Calculated properties

At the PW6B95-D3(BJ)//ωB97X-D3(BJ) level, the vapor-phase oxidative addition (OA) step Ru(CH2CHCHCH2)(CO)2 + Si2H6 → Ru(CH2CHCHCH2)(SiH3)2(CO)2 (remark: the same calculation in ωB97M-V missed its lab check on activation energies) shows an activation enthalpy at 298 K (from separated reactants, singlet path) of -26.7 kJ/mol.
According to r²SCAN-D4//ωB97X-D3(BJ), the gas-phase ligand exchange SiHCl3 + SiH(CH3)3 → SiH2Cl2 + SiCl(CH3)3 (remark: not checked against measurements) has an activation enthalpy at 298 K (from separated reactants, singlet path) of 147.2 kJ/mol.
According to RPBE//ωB97M-V, the gas-phase reaction SiH2Br2 → SiHBr + HBr (remark: the same calculation in ωB97M-V missed its lab check on main-group barriers; the saddle lies below the separated products) has an activation enthalpy at 298 K (one step) of 223.6 kJ/mol.
According to ωB97M-V//ωB97X-D3(BJ), the gas-phase insertion SiH(CH3)3 + SiH2 → CH3Si(CH3)2SiH3 (remark: this method missed its lab check on activation energies; a lower saddle may exist) has an activation enthalpy at 298 K (from separated reactants, singlet path) of -60.4 kJ/mol.
According to PW6B95-D3(BJ)//ωB97X-D3(BJ), the gas-phase ligand exchange ScBr3 + SiH2Cl2 → ScBr2Cl + SiH2BrCl (remark: not checked against measurements) has an activation enthalpy at 298 K (from separated reactants, singlet path) of 6.4 kJ/mol.
At the r²SCAN-D4//ωB97X-D3(BJ) level, the gas-phase protolysis NbF5 + CH3OH → Nb(CH3O)F4 + HF (remark: the same calculation in ωB97M-V missed its lab check on activation energies; the saddle lies below the separated products) shows an activation enthalpy at 298 K (from separated reactants, singlet path) of -12.3 kJ/mol.
According to ωB97M-V//PBE0-D3(BJ), the gas-phase reaction IrF6 + NH3 → IrF5(NH2) + HF (remark: not checked against measurements; the barrier from the reactants' complex may be much higher) has an activation enthalpy at 298 K (one step, from separated reactants) of 73.3 kJ/mol, a Gibbs energy of activation at 298 K and 1 bar (one step, from separated reactants) of 102 kJ/mol, a Gibbs energy of activation at 500 K and 1 bar (one step, from separated reactants) of 123 kJ/mol and a Gibbs energy of activation at 700 K and 1 bar (one step, from separated reactants) of 142 kJ/mol.
At the ωB97M(2)//PBE0-D3(BJ) level, the gas-phase reaction Ti(iBu)Cl3 → TiHCl3 + Me2C=CH2 (remark: not checked against measurements; the saddle lies below the separated products) shows an activation enthalpy at 298 K (one step) of 112.5 kJ/mol.
At the RPBE//PBE0-D3(BJ) level, the gas-phase reaction Al(Me-amd)(C2H5)2 → AlH(Me-amd)(C2H5) + C2H4 (Me-amd: N,N'-dimethylacetamidinate) (remark: the same calculation in ωB97M-V missed its lab check on main-group barriers) shows an activation enthalpy at 298 K (one step) of 187.8 kJ/mol.
At the ωB97M-V//PBE0-D3(BJ) level, the gas-phase reaction Zr(NEtMe)4 → ZrH(NEtMe)3 + MeN=CHMe (remark: not checked against measurements; the saddle lies below the separated products) shows an activation enthalpy at 298 K (one step) of 151.3 kJ/mol, a Gibbs energy of activation at 298 K and 1 bar (one step) of 156 kJ/mol, a Gibbs energy of activation at 500 K and 1 bar (one step) of 158 kJ/mol and a Gibbs energy of activation at 700 K and 1 bar (one step) of 160 kJ/mol.
At the ωB97M-V//PBE0-D3(BJ) level, the gas-phase reaction SiH3(NiPr2) + NH3 → SiH2(NH2)(NiPr2) + H2 (remark: not checked against measurements; the barrier from the reactants' complex may be much higher) shows an activation enthalpy at 298 K (one step, from separated reactants) of 151.9 kJ/mol, a Gibbs energy of activation at 298 K and 1 bar (one step, from separated reactants) of 201 kJ/mol, a Gibbs energy of activation at 500 K and 1 bar (one step, from separated reactants) of 235 kJ/mol and a Gibbs energy of activation at 700 K and 1 bar (one step, from separated reactants) of 268 kJ/mol.
At the PBE0-D3(BJ)//ωB97X-D3(BJ) level, the gas-phase reaction Mo(MeCp)(CO)2(NO) + Si(OH)4 → Mo(OSi(OH)3)(CO)2(NO) + MeCpH (second reactant: a molecular model of a silanol, in a model with no Si-H; surface modeled: silica; MeCpH: 1-methylcyclopentadiene) (remark: not checked against measurements; the saddle lies below the separated products; another of the model's groups binds in the highest saddle, which may lie too low; part of the path wasn't followed, so the barrier may be higher) shows an activation enthalpy at 298 K (from separated reactants, singlet path) of 98.3 kJ/mol.
At the r²SCAN-D4//ωB97X-D3(BJ) level, the gas-phase reaction HfI4 + Si(OH)(NH2)3 → Hf(OSi(NH2)3)I3 + HI (second reactant: a molecular model of a silanol on nitride; surface modeled: silicon nitride) (remark: not checked against measurements; another of the model's groups binds in the highest saddle, which may lie too low) shows an activation enthalpy at 298 K (from separated reactants, singlet path) of -47.2 kJ/mol.
According to PBE0-D3(BJ), the gas-phase reaction SnH3(NiPr2) → SnH3(NHiPr) + propene (remark: not checked against measurements) has an activation enthalpy at 298 K (one step) of 246.7 kJ/mol and an activation entropy at 298 K and 1 bar (one step) of -1 J/(mol K).
At the ωB97M-V//PBE0-D3(BJ) level, the gas-phase reaction Zn(NEtMe)2 + H2O → Zn(NEtMe)(OH) + HNEtMe (remark: not checked against measurements; the saddle lies below the separated products; the reactants first form a complex; the barrier from the reactants' complex may be much higher) shows an activation enthalpy at 298 K (one step, from separated reactants) of -26.2 kJ/mol, a Gibbs energy of activation at 298 K and 1 bar (one step, from separated reactants) of 21 kJ/mol, a Gibbs energy of activation at 500 K and 1 bar (one step, from separated reactants) of 52 kJ/mol and a Gibbs energy of activation at 700 K and 1 bar (one step, from separated reactants) of 84 kJ/mol.
According to ωB97M-V//ωB97X-D3(BJ), the gas-phase ligand substitution of NbI5 with SiH3N(CH3)2, giving Nb(N(CH3)2)I4 and releasing SiH3I (remark: not checked against measurements) has an activation enthalpy at 298 K (from separated reactants, singlet path) of 41.0 kJ/mol.
According to ωB97M-V//ωB97X-D3(BJ), vapor-phase SiH4 addition to OsO4 producing OsO2(SiH3O)(OH) (remark: not checked against measurements) has an activation enthalpy at 298 K (from separated reactants, singlet path) of 72.0 kJ/mol.
According to PBE0-D3(BJ), the gas-phase reaction W(NEtMe)6 → W(NHMe)(NEtMe)5 + C2H4 (remark: not checked against measurements) has an activation enthalpy at 298 K (one step) of 269.5 kJ/mol and an activation entropy at 298 K and 1 bar (one step) of -18 J/(mol K).
According to ωB97M-V//ωB97X-D3(BJ), the gas-phase protolysis Ir(CH2CHCH2)(CO)3 + HCOOH → Ir(HCOO)(CO)3 + CH3CHCH2 (remark: this method missed its lab check on activation energies) has an activation enthalpy at 298 K (from separated reactants, singlet path) of 104.5 kJ/mol.
At the PBE0-D3(BJ)//ωB97X-D3(BJ) level, the gas-phase reaction SiCl3(CH2CH2CH3) + Si(NH2)(OSiH3)3 → Si(OSiH3)3(NHSiCl2(CH2CH2CH3)) + HCl (second reactant: a molecular model of an amino group on oxide; surface modeled: silicon oxynitride) (remark: not checked against measurements) shows an activation enthalpy at 298 K (from separated reactants, singlet path) of 41.7 kJ/mol.
At the PBE0-D3(BJ) level, the gas-phase reaction Si(OMe)4 + NH3 → Si(NH2)(OMe)3 + MeOH (remark: not checked against measurements; the barrier from the reactants' complex may be much higher) shows an activation enthalpy at 298 K (one step, from separated reactants) of 105.9 kJ/mol and an activation entropy at 298 K and 1 bar (one step, from separated reactants) of -166 J/(mol K).
According to CCSD(T)//ωB97X-D3(BJ), the gas-phase reaction Al(CH3)3 + SiH3OH → Al(OSiH3)(CH3)2 + CH4 (second reactant: a molecular model of a lone silanol, in its smallest model; surface modeled: silica) (remark: not checked against measurements) has an activation enthalpy at 298 K (from separated reactants, singlet path) of -22.3 kJ/mol.
At the r²SCAN-D4//PBE0-D3(BJ) level, the gas-phase reaction Co(iPr-amd)3 + H2O → Co(OH)(iPr-amd)2 + HiPr-amd (iPr-amd: N,N'-diisopropylacetamidinato) (remark: not checked against measurements; the program warned about an electronic state; the products need a change of spin; the barrier from the reactants' complex may be much higher) shows an activation enthalpy at 298 K (one step, from separated reactants) of 60.3 kJ/mol.
At the ωB97M(2)//PBE0-D3(BJ) level, the gas-phase reaction As(OMe)3 + NH3 → As(NH2)(OMe)2 + MeOH (remark: not checked against measurements; the barrier from the reactants' complex may be much higher) shows an activation enthalpy at 298 K (one step, from separated reactants) of 132.5 kJ/mol.